{"formula": "CdNi3O4", "sg": "Pm-3m", "case": "+1% uniaxial deformation along [111]", "xc": "r2SCAN", "remark": "doubtful", "maximum local spin moment [μB]": 1.701}
{"formula": "In3PSb2", "sg": "I4/mmm", "xc": "PBEsol", "density of states N(E) averaged over approximately EF ± 0.2 eV [states/eV per atom]": 0.593}
{"formula": "PbH2GeO4", "sg": "I-42d", "xc": "SevenNet-l3i5 (machine-learned potential)", "volume [Å³ per atom]": 12}
{"formula": "alpha-titanium aluminum carbide 312", "case": "+3% uniaxial deformation along [0001]", "xc": "PBEsol", "average Poisson strain [%]": -0.431}